Calculated properties

compound	symmetry	functional	energy relative to the composition-weighted average of KI and KBr in their Fm-3m forms [meV per atom]
K2IBr	P4/mmm	GGA-PBE	16.10